monoclinic Ti6C3N2(110) (C2/m), 13.0 Å thick layer by SG4 → mean density of states in a window of roughly ±0.2 eV centred on EF 0.465 states/eV per atom
orthorhombic Pd3Cu2In(010) (Cmmm), 18.5 Å thick layer by r²SCAN → mean density of states in a window of roughly ±0.2 eV centred on EF 0.274 states/eV per atom